Formula & Case & Theory & Remark & N-N distance (breaking bond) [Å] & N-N Mayer bond order (breaking bond) & Rh-N distance (shorter forming bond) [Å] & Rh-N Mayer bond order (shorter forming bond) & Rh-N distance (longer forming bond) [Å] & Rh-N Mayer bond order (longer forming bond) \\
\hline
the transition state of the gas-phase oxidative addition Rh(Me-amd)(CO)2 + N2H4 → Rh(Me-amd)(NH2)2(CO)2 & singlet path; Me-amd: N,N'-dimethylacetamidinate & ωB97X-D3(BJ) & spin-contaminated & 2.07 & 0.58 & 1.98 & 0.72 & 2.19 & 0.62 \\